Calculated properties

Crystal; Case; Method; Remark; Result
Ge-I; Bi_Ge–Bi_Ge center, at the measured lattice, charge 0, atom: Bi with 6 Ge at 2.66 to 3.21 Å and 1 Bi at 3.30 Å, part of the defect; r²SCAN ΔSCF; "such values missed their lab check, which had only other elements; one k-point can split like atoms by about 0.3 eV; the frozen core may make Bi's shifts too large"; "Bi 4f XPS chemical shift vs. Bi on the Ge site (q = +1) -0.84 eV; Bi 4f initial-state CLS vs. Bi_Ge (q = +1) -0.71 eV; final-state contribution to the Bi 4f core-level shift relative to Bi on the Ge site in charge state +1 -0.13 eV"
Si-I; Te_Si–Bi_Si center, charge +1, atom: Bi with 3 Si at 2.63 Å and 1 Te at 3.23 Å, part of the defect; PBEsol ΔSCF on r²SCAN geometries; "such values missed their lab check, which had only other elements; one k-point can split like atoms by about 0.3 eV; the frozen core may make Bi's shifts too large"; Bi 4f XPS chemical shift vs. Bi on the Si site (q = +1) -0.65 eV